{"compound": "regular indium–oxygen bond near the interface of amorphous SiO₂ deposited on amorphous InGaZnO₄ (model 2)", "system": "0.4 Å into the amorphous SiO2 from interface 1, total charge 0, reaction: In-O + NH3 → In-NH2 + H-O", "method": "r2SCAN+rVV10", "remark": "one path at one site in one model; the bonds that change differ from those named; may include a change elsewhere in the stack; not checked against measurements", "activation energy of the forward reaction [eV]": 3.10, "reverse activation energy [eV]": 0.40, "reaction energy [eV]": 2.70}
{"compound": "NH3 adsorbed on Ru(0001) precovered with 0.6 cymene per nm²", "system": "1.59 nm² cell, cymene: p-cymene", "method": "rev-vdW-DF2", "remark": "this method missed its lab check on clean surfaces", "chemisorption or physisorption energy (negative if bound) [eV]": -1.03}
{"compound": "amorphous HfO2 with 6.7 OH per nm²", "system": "reaction O-H* + Hf(NMe2)4 → O-Hf(NMe2)3* + HNMe2 (Hf(NMe2)4 = tetrakis(dimethylamido)hafnium) at a full inhibitor layer of pyrrole (bound by pyrrole + OH* → C4H4N* + H2O; 3.3 per nm²), less one molecule per cell,, 1.19 nm² cell, gas at 10 Pa", "method": "transition-state theory on optB88-vdW//r2SCAN+rVV10", "remark": "not checked against measurements; from a constrained structure, not a true saddle; one patch of a glass that a learned potential made; the top may be a constrained point on the way into the layer; with estimated vibrations", "Arrhenius activation energy for reaction from the adsorbed state (250 °C) [eV]": 0.33, "log10 of the forward rate constant from the adsorbed state (s⁻¹) at 250 °C": 4.3, "log10 of the rate constant of the reverse reaction in s⁻¹ at 250 °C": -0.5, "lg of the reactive collision probability at the surface at 250 °C": -2.3}
{"compound": "reaction Mo((CH3)3CN)2(N(CH3)2)(NH)* + H* → Mo((CH3)3CN)2(NH)* + HN(CH3)2* on Mo/N-terminated β-Mo2N(001)", "method": "RPBE//rev-vdW-DF2", "remark": "this method puts whole depositions too far uphill; the program warned about an electronic state", "ΔE of reaction with adsorbates at infinite separation [eV]": -0.21}
{"compound": "α-Al₂O₃(0001) slab with a fluorinated surface holding 15.3 F per nm²", "system": "reaction Al* + 3 F* + Sn(acac)2(g) → Al vacancy + AlF2(acac)(g) + SnF(acac)(g) at a top Al atom (originally bonded to 3 O and 3 F), surface unit cell of 1.37 nm²", "method": "HSE06-D3(BJ)//r2SCAN+rVV10", "remark": "r2SCAN+rVV10 missed its lab check on which materials etch", "overall energy of reaction per atom etched [eV]": 3.18}
{"compound": "Zr₃Al", "space_group": "No. 221", "system": "0.2 atomic percent excess aluminum", "method": "PBEsol + dilute-defect thermodynamics", "remark": "the same calculation in r2SCAN missed its lab check on diffusion in compounds", "Q_eff (E_f + Em) for diffusion via Al vacancies at 300 °C [eV]": 5.15, "Q_eff (E_f + Em) for diffusion via Zr vacancies at 300 °C [eV]": 2.97, "apparent diffusion activation energy at 300 °C, Al antisite–vacancy complex mechanism, formation plus migration [eV]": 2.85, "effective activation energy for diffusion via the Al interstitial at 300 °C (formation + migration) [eV]": 3.45, "effective activation energy for diffusion via the Zr interstitial at 300 °C (formation + migration) [eV]": 5.11}
{"compound": "Si0.5Ge0.5(100)-(2×1), with one H on each dimer atom, then modified (H replaced by F: 6.5 per nm²)", "system": "recoil ejection of SiF3 from the surface, kick along the outward normal to the group SiF3 as a whole, which has 1 Si-Ge bond to the surface and whose Si lies 0.98 Å below the highest atom, 1.22 nm² cell at 0 K", "method": "r2SCAN molecular dynamics", "remark": "not checked against measurements", "estimated asymptotic outward kinetic energy of SiF₃ for an initial recoil energy of 3.594 eV [eV]": 0.01, "estimated asymptotic outward kinetic energy of SiF₃ for an initial recoil energy of 3.792 eV [eV]": 0.22, "estimated asymptotic outward kinetic energy of SiF₃ for an initial recoil energy of 4.259 eV [eV]": 0.74}
{"compound": "amorphous indium gallium zinc oxide with an atomic ratio of In:Ga:Zn = 1:1:4", "system": "O atom (neighbours Ga at 1.83 Å (which has 4 O), Zn at 1.95 Å (4 O), Zn at 2.11 Å (5 O); 2.41 Å from the defect) with the most spin in its sphere at interstitial H (charge 0; as H on metal; nearest metals Zn at 1.7 Å, Zn at 1.8 Å, Ga at 3.1 Å, Ga at 3.2 Å and Zn at 3.7 Å)", "method": "HSE06 on r2SCAN geometries", "remark": "a learned potential made the glass; the structure isn't a minimum in HSE06; this form is never the stable one in HSE06", "s-projected atomic spin population (PAW sphere) [electrons]": 0.006, "l = 1 projected spin population in the atom's PAW augmentation sphere [electrons]": 0.211}